{"compound": "VWCr2", "space_group": "P-3m1", "method": "r²SCAN", "volumetric mass density [g/cc]": 10.11, "signed distance to the hull of all other phases (positive above) [meV atom⁻¹]": 15, "cohesive energy (E_coh) [eV per atom]": 4.93, "density of states at the Fermi level [per eV per atom]": 0.39}
{"compound": "BaPd₂Si₂", "space_group": "I4/mmm", "method": "r²SCAN", "volumetric mass density [g/cc]": 6.22, "signed distance to the hull of all other phases (positive above) [meV atom⁻¹]": 88, "cohesive energy (E_coh) [eV per atom]": 4.60, "density of states at the Fermi level [per eV per atom]": 0.48}
{"compound": "AlGe5Bi2", "space_group": "C2/m", "method": "r2SCAN+rVV10", "volumetric mass density [g/cc]": 6.49, "signed distance to the hull of all other phases (positive above) [meV atom⁻¹]": 63, "cohesive energy (E_coh) [eV per atom]": 3.58, "density of states at the Fermi level [per eV per atom]": 0.22}
{"compound": "Ca2CuIn", "space_group": "Fmmm", "method": "r²SCAN", "volumetric mass density [g/cc]": 4.15, "signed distance to the hull of all other phases (positive above) [meV atom⁻¹]": 52, "cohesive energy (E_coh) [eV per atom]": 2.94, "density of states at the Fermi level [per eV per atom]": 0.44}
{"compound": "BaY2SnSe6", "space_group": "Pnnm", "method": "r²SCAN", "volumetric mass density [g/cc]": 5.69, "signed distance to the hull of all other phases (positive above) [meV atom⁻¹]": 36, "cohesive energy (E_coh) [eV per atom]": 4.58}
{"compound": "Sr₃YFeN₄", "space_group": "P2₁/m", "method": "r²SCAN", "volumetric mass density [g/cc]": 4.80, "signed distance to the hull of all other phases (positive above) [meV atom⁻¹]": 122, "cohesive energy (E_coh) [eV per atom]": 4.64}
{"compound": "Fe₃SnSi", "space_group": "P6̄m2", "method": "r²SCAN", "volumetric mass density [g/cc]": 7.20, "signed distance to the hull of all other phases (positive above) [meV atom⁻¹]": 166, "cohesive energy (E_coh) [eV per atom]": 4.39, "density of states at the Fermi level [per eV per atom]": 0.49}
{"compound": "Mg₃VCoNi", "space_group": "F4̄3m", "method": "r²SCAN", "volumetric mass density [g/cc]": 4.31, "signed distance to the hull of all other phases (positive above) [meV atom⁻¹]": 34, "cohesive energy (E_coh) [eV per atom]": 3.28, "density of states at the Fermi level [per eV per atom]": 0.42}
{"compound": "Sc2Ta2N", "space_group": "I4122", "method": "r²SCAN", "volumetric mass density [g/cc]": 8.96, "signed distance to the hull of all other phases (positive above) [meV atom⁻¹]": 442, "cohesive energy (E_coh) [eV per atom]": 6.19, "density of states at the Fermi level [per eV per atom]": 0.73}
{"compound": "HfFe₃Ag₂As₄", "space_group": "P2₁/m", "method": "r2SCAN+rVV10", "volumetric mass density [g/cc]": 8.45, "signed distance to the hull of all other phases (positive above) [meV atom⁻¹]": 122, "cohesive energy (E_coh) [eV per atom]": 4.20, "density of states at the Fermi level [per eV per atom]": 0.46}
{"compound": "Pr2Cd3Sb4", "space_group": "P-3m1", "method": "r2SCAN+rVV10", "volumetric mass density [g/cc]": 6.58, "signed distance to the hull of all other phases (positive above) [meV atom⁻¹]": 41, "density of states at the Fermi level [per eV per atom]": 0.27}
{"compound": "NdCu₂O₄", "space_group": "C2/c", "method": "r²SCAN", "volumetric mass density [g/cc]": 6.86, "signed distance to the hull of all other phases (positive above) [meV atom⁻¹]": -42}
{"compound": "Mn2GaSi", "space_group": "P312", "method": "r²SCAN", "volumetric mass density [g/cc]": 6.24, "signed distance to the hull of all other phases (positive above) [meV atom⁻¹]": 76, "cohesive energy (E_coh) [eV per atom]": 3.72, "density of states at the Fermi level [per eV per atom]": 0.40}
{"compound": "LiFe(SO₄)F", "space_group": "P2₁/c", "observed": "LiFe(SO4)F (triclinic, P-1): density = 3.23 g/cm³", "method": "r2SCAN+U", "volumetric mass density [g/cc]": 3.12, "signed distance to the hull of all other phases (positive above) [meV atom⁻¹]": 49}
{"compound": "FeAuSi₂", "space_group": "C222₁", "method": "r²SCAN", "volumetric mass density [g/cc]": 8.75, "signed distance to the hull of all other phases (positive above) [meV atom⁻¹]": 292, "cohesive energy (E_coh) [eV per atom]": 4.28, "density of states at the Fermi level [per eV per atom]": 0.17}
{"compound": "Sr₂RuO₅", "space_group": "Cmce", "method": "r²SCAN", "volumetric mass density [g/cc]": 5.62, "signed distance to the hull of all other phases (positive above) [meV atom⁻¹]": 1, "cohesive energy (E_coh) [eV per atom]": 5.19, "density of states at the Fermi level [per eV per atom]": 0.10}
{"compound": "MnCoAs", "space_group": "F4̄3m", "method": "r²SCAN", "volumetric mass density [g/cc]": 7.38, "signed distance to the hull of all other phases (positive above) [meV atom⁻¹]": 85, "cohesive energy (E_coh) [eV per atom]": 3.85, "density of states at the Fermi level [per eV per atom]": 0.58}
{"compound": "AlSbSiO₆", "space_group": "P321", "method": "r2SCAN+rVV10", "volumetric mass density [g/cc]": 5.56, "signed distance to the hull of all other phases (positive above) [meV atom⁻¹]": 84, "cohesive energy (E_coh) [eV per atom]": 5.69}
{"compound": "monoclinic Cr₃S₄", "observed": "density = 4.12 g/cm³ (brezinaite, calculated from X-ray cell)", "method": "r²SCAN", "volumetric mass density [g/cc]": 4.03, "signed distance to the hull of all other phases (positive above) [meV atom⁻¹]": -11, "cohesive energy (E_coh) [eV per atom]": 4.20, "density of states at the Fermi level [per eV per atom]": 0.19}
{"compound": "Au₄MoO₄", "space_group": "P4̄2m", "method": "r²SCAN", "volumetric mass density [g/cc]": 11.00, "signed distance to the hull of all other phases (positive above) [meV atom⁻¹]": 192, "cohesive energy (E_coh) [eV per atom]": 4.16, "density of states at the Fermi level [per eV per atom]": 0.21}
{"compound": "BaSrIn₄", "space_group": "P6̄m2", "method": "r²SCAN", "volumetric mass density [g/cc]": 6.01, "signed distance to the hull of all other phases (positive above) [meV atom⁻¹]": 9, "cohesive energy (E_coh) [eV per atom]": 2.87, "density of states at the Fermi level [per eV per atom]": 0.07}
{"compound": "Fe₃Ni₃Sb₄", "space_group": "P2/m", "method": "r2SCAN+rVV10", "volumetric mass density [g/cc]": 8.42, "signed distance to the hull of all other phases (positive above) [meV atom⁻¹]": 16, "cohesive energy (E_coh) [eV per atom]": 4.22, "density of states at the Fermi level [per eV per atom]": 0.49}
{"compound": "H₂Si₃CO₅", "space_group": "Fmm2", "method": "r2SCAN+rVV10", "volumetric mass density [g/cc]": 1.78, "signed distance to the hull of all other phases (positive above) [meV atom⁻¹]": 45, "cohesive energy (E_coh) [eV per atom]": 5.86}
{"compound": "Ba₂NiPdO₅", "space_group": "C2/m", "method": "r2SCAN+U", "volumetric mass density [g/cc]": 6.61, "signed distance to the hull of all other phases (positive above) [meV atom⁻¹]": 67, "density of states at the Fermi level [per eV per atom]": 0.13}